Simulation summary

Ti$_{i}$ in diamond cubic elemental silicon (charge +1, spin 3/2, about Td symmetry, nucleus: Si with 4 Si at 2.33 to 2.36 Å, 4.8 Å from the atom with the most spin, mean of 4 alike) was studied in r2SCAN on HSE06 geometries, where its spin density integrated over the atom's Voronoi cell equals 0.010 electrons.

Within rev-vdW-DF2, adsorbed SiHBr on the Si termination of C49-TiSi$_2$(021) (indexed with a < c < b) (remark: this method missed its lab check; some starts fell apart, so it may be short-lived) is found to have a formation energy (gas-phase references: SiH$_4$, HBr, H$_2$) of -1.53 eV.

An F atom (bonded to 3 Co of the surface; one of 2 alike) of reacted F2 (split into 2 × F (on Co)) on bare Co(0001) (coverage 1.19 per nm²) was studied in PBEsol ΔSCF on r2SCAN+rVV10 geometries (remark: not checked against measurements; other products may be lower), where its ΔE$_B$(F 1s) vs. F bonded to F in F$_2$(g), Φ of the adsorbate-free surface added equals -7.88 eV.

Within r2SCAN+rVV10, the reaction GaCH3(g) → GaCH3* (adsorption of a growth species) on clean GaP(110) slab (computational cell spanning 1.25 nm^2) is found to have a shortest bond from the adsorbed Ga to the surface's Ga of 2.52 Å and a shortest bond from the adsorbed Ga to the surface's P of 2.78 Å.

the Mo(N(CH$_3$)$_2$)4/purge/CH$_3$OH/purge sequence for thermal ALD of Mo on Mo(110) (doses: 10 Pa for 2 s then 100 Pa for 10 s, with 5 s purges) was studied in a mean-field microkinetic model on RPBE//rev-vdW-DF2 (worse than guessing on published processes) (remark: this model missed its lab check; the model has no sink for the precursor's carbon, so any that stays limits growth; saturation is unsure, as dense layers rebuild the surface; no growth of Mo, with solid Mo2C favoured; that may be false, as this functional puts deposition too far uphill), where its net Mo deposition per ALD cycle at 100 °C equals 0.00 atoms/nm², its net Mo deposition per ALD cycle at 300 °C equals 0.00 atoms/nm² and its net Mo deposition per ALD cycle at 400 °C equals 0.00 atoms/nm².

Within ωB97M-V//r2SCAN+rVV10, the reaction O-[C3H9Si]* + MoO2Cl2 → O-MoOCl2(O[C3H9Si])* at a full inhibitor layer of (dimethylamino)trimethylsilane (bound by SiMe3(NMe2) + H* → SiC3H9* + C2H7N; 3.4 per nm²) on amorphous TiO$_2$ with 4.1×10¹⁴ OH/cm² (1.46 nm² periodic slab model) (remark: not checked against measurements; one patch of a glass that a learned potential made) is found to have an apparent activation energy relative to the separated reactants of 0.81 eV, a reaction barrier from the adsorbed state of 1.30 eV and an energy of the adsorbed products relative to the separated reactants of -0.52 eV.

Na$_{i}$ in cubic calcium difluoride (lowest-energy state along the hop path) was studied in HSE06 (remark: not checked against measurements), where its triply degenerate eigenvalue of the elastic dipole tensor (q = +1, E$_F$ = E$_v$, > 0 for dilatation of the crystal) equals 4.7 eV.

Within PW6B95-D3(BJ)//ωB97X-D3(BJ), H + MoF$_5$ → HF + MoF$_4$ (abstraction, gas phase) (remark: the same calculation in ωB97M-V missed its lab check on activation energies) is found to have an enthalpy of activation at 298 K (triplet pathway, from separated reactants) of 26.4 kJ mol⁻¹.

Within DD-PBE0 + transition-state theory with r2SCAN prefactors, an O vacancy in amorphous In-Ga oxide (In:Ga = 1:1) (180-atom sample no. 3) (remark: a learned potential made the glass; not checked against measurements; the highest saddle's energy is only estimated; corrected for the glass's own relaxation) is found to have a log₁₀(D / cm² s⁻¹) in charge state +2 at 100 °C of -24.2, a log₁₀(D / cm² s⁻¹) in charge state +2 at 200 °C of -19.6, a log₁₀(D / cm² s⁻¹) in charge state +2 at 300 °C of -16.5 and a log₁₀(D / cm² s⁻¹) in charge state +2 at 400 °C of -14.4.

Cr$_{Si}$ in beta-trisilicon tetranitride (charge -1, spin 3/2, about Cs symmetry, nucleus: Cr with 4 N at 1.89 to 1.91 Å, part of the defect and with the most spin) was studied in r2SCAN on HSE06 geometries, where its spin density integrated over the atom's Voronoi cell equals 2.652 electrons.

Within r2SCAN + dilute-defect thermodynamics, tetragonal Hf$_2$Si (dihafnium silicide) (I4/mcm) (0.2 atomic percent excess hafnium) (remark: this method missed its lab check on diffusion in compounds) is found to have an in-plane (⟂ c) effective diffusion activation energy at 300 °C, Hf vacancy mechanism, including formation and migration terms of 7.13 eV.

Within r2SCAN+rVV10, the initially bare InP(110) surface at HBr coverage of 4.1 nm⁻² (in-plane supercell area: 1.47 nm2) (remark: this method missed its lab check on level shifts) is found to have a ΔV$_{vac}$ relative to the unmodified surface, referenced to the bulk-like potential in the slab interior of 1.07 eV.